Se3 Ti1 in P2_1/m | r2SCAN+rVV10 | incompressibility 39 GPa
Be1 K2 Se2 in Ibam | r2SCAN+rVV10 | incompressibility 29 GPa
Al6 Tc1 in Cmcm | r2SCAN | incompressibility 117 GPa
ordered Cd0.25Zn0.75Te in I-42m | r2SCAN+rVV10 | incompressibility 50 GPa
Rb2 Te2 in P-62m | r2SCAN+rVV10 | incompressibility 14 GPa
Cd2 Mg1 S1 Se2 in Cc | r2SCAN | incompressibility 53 GPa
YCo2Ge2 in I4/mmm | r2SCAN | incompressibility 123 GPa
As1 Hg1 in P-3m1 | r2SCAN+D4 | incompressibility 24 GPa
PdSe in P42/m | r2SCAN+rVV10 | incompressibility 109 GPa
Ni6Zn3In in P21/m | r2SCAN+rVV10 | incompressibility 178 GPa
Bi2 Mn1 Y6 in P-62m | r2SCAN+rVV10 | incompressibility 57 GPa
NdPd3Si2 in C2/m | r2SCAN | incompressibility 141 GPa
Co1 Mg3 Sc2 in P4/mmm | r2SCAN | incompressibility 56 GPa
B1 Ba3 O3 Sb1 in P6_3/mmc | r2SCAN | incompressibility 48 GPa
B16 Co15 Ge1 in Cm | r2SCAN | incompressibility 306 GPa
Fe1 Sb1 Se1 in P2_1/c | r2SCAN | incompressibility 117 GPa